formula, space group, system, functional, remark, result
ScInN2, P2/m, -, TASK, -, m_h* (harmonic average over directions) 0.621 mₑ
LiCa4B3N6, Im-3m, on the lattice of LiSr4B3N6, DFT-r2SCAN, without LO-TO splitting, highest-frequency Γ mode without LO–TO splitting 1666 1/cm
orthorhombic SnSi₃CGe₃, "Amm2, #38", -, PET-OMAD-S (machine-learned potential), -, bulk elastic modulus 77 GPa
RuRh3Al4, Pmmm, -, TPSS, -, mean atomic volume 13.3 Å³/atom
tetragonal CuHg₂AlS₄ (copper mercury aluminum sulfide), "I4̄, #82", -, DFT-HSE06, -, formation energy per atom -0.59 eV/atom
orthorhombic Ca-Ag-Au compound Ca₂AgAu, "Amm2, #38", -, DFT-PBEsol, without LO-TO splitting, highest-frequency Γ mode without LO–TO splitting 189 1/cm
CaMg3Se4, Cm, at 2 GPa, DFT-r2SCAN, -, unit-cell edge length a 13.76 Å; b-axis lattice constant 4.503 Å; c-axis length 8.079 Å; calculated density 3.514 g/cm^3; average nearest-neighbor distance 2.614 Å; shortest center-to-vertex distance in the Mg coordination polyhedron 2.520 Å
monoclinic Sr₄S₃O, "C2/m, #12", -, DFT-PBEsol, -, theoretical minimum direct energy gap 2.283 eV
TaNi5, Cmmm, -, DFT-PBEsol, -, formation energy per atom -0.25 eV/atom
monoclinic AsSI, "P2₁/m, #11", on the lattice of AsSBr, DD-RSH-CAM, -, theoretical minimum direct energy gap 1.837 eV
cubic Ti-Nb-In compound Ti₂NbIn, "Fm3̄m, #225", -, DFT-PBEsol, -, lowest zone-center optical phonon frequency (negative if imaginary) 159.9 1/cm; electron-phonon mass enhancement parameter λ 0.397; electron MFP at room temperature 4.040 nm
Ti2ZnN, P63/mmc, -2.4% uniaxial strain along [1-100], DFT-r2SCAN, without LO-TO splitting, highest-frequency Γ mode without LO–TO splitting 642 1/cm
orthorhombic Li₂SnO₃ (lithium tin oxide), "Cmmm, #65", -, TPSS, -, mean atomic volume 10.6 Å³/atom
rhombohedral FeAuF₆ (iron gold fluoride), "R3̄, #148", on the lattice of RuAuF6, vdW-DF-C09, -, maximum atom-resolved spin moment 3.667 μ_B
tetragonal BeZn₃S₄ (beryllium zinc sulfide), "I4̄2m, #121", -, DFT-HSE06, -, theoretical energy band gap 4.02 eV
tetragonal Zr₂SiAsTe₂, "P4̄m2, #115", -, rVV10, -, mean atomic volume 24.1 Å³/atom